Computed values

AlInGa4P4Sb2 (C2) was studied in LDA, where its directionally averaged hole effective mass (harmonic mean) equals 0.122 m_e.